crystal  space group  case  functional  median heat-carrier MFP [nm]  median group velocity v_g of the heat carriers [km/s]  median lifetime of the phonons responsible for heat conduction [ps]
Ba2AuScO6  Fm-3m  at 300 K  r2SCAN meta-GGA  45  3.2  15
PbSe  Cm  at 300 kelvin  r2SCAN+rVV10  12  1.2  9.1
CuInAl4S8  R3m  at 300 kelvin  r2SCAN meta-GGA  92  3.3  21
ZrNCl  R-3m  at 600 kelvin  r2SCAN+rVV10  18  3.4  5.0
InGaN2  Pmc21  at 600 K  r2SCAN meta-GGA  98  3.0  29
BiIn2GaS6  P21/m  at 300 K  r2SCAN+rVV10  27  1.7  15
TiPd4Al5  P4/mmm  at 300 kelvin  r2SCAN meta-GGA  9.1  1.9  5.6
BiPtScO6  P42nm  at 300 kelvin  r2SCAN meta-GGA  78  3.0  24
AgCuGeSe3  Cc  at 300 kelvin  r2SCAN meta-GGA  52  1.8  28
cuspidine-type Gd4Ga2O9  -  at 600 kelvin  r2SCAN meta-GGA  24  2.6  8.2
CuGaRhO4  P4122  at 300 kelvin  r2SCAN meta-GGA  67  3.1  17
BiCrO3  C2/c  at 300 kelvin  r2SCAN+U  38  2.5  16
BiNiO3  R3  at 300 kelvin  r2SCAN+U  73  2.4  23
BaYAgTe2S  Cmcm  at 300 kelvin  r2SCAN+rVV10  30  1.9  15
monoclinic ZnAs2  -  at 300 kelvin  r2SCAN meta-GGA  200  2.2  74
CaMg14CoO16  P4/mmm  at 300 kelvin  r2SCAN+U  160  5.8  28